First-principles data

When ZnHf6As2 (space group P-62m) is calculated with r2SCAN, the elastic constant (C11) is 249 GPa, the elastic constant (C12) is 92.9 GPa, the elastic constant (C13) is 91.7 GPa, the elastic constant (C33) is 200 GPa and the elastic constant (C44) is 95.6 GPa.

We ran r²SCAN+rVV10 on HgCs2Se2 (space group Pbam) and found that its elastic constant (C11) is 26.6 GPa, its elastic constant (C12) is 12.8 GPa, its elastic constant (C13) is 10.9 GPa, its elastic constant (C22) is 20.8 GPa, its elastic constant (C23) is 11.6 GPa and its elastic constant (C33) is 25.8 GPa.

We ran r2SCAN on Pt2CuAg2O6 (space group C2/m) and found that its elastic constant (C46) is -8.3 GPa.

We ran r2SCAN on Ir6CoCr (space group P4/mmm) and found that its elastic constant (C11) is 595 GPa, its elastic constant (C12) is 119 GPa, its elastic constant (C13) is 216 GPa, its elastic constant (C33) is 508 GPa, its elastic constant (C44) is 245 GPa and its elastic constant (C66) is 143 GPa.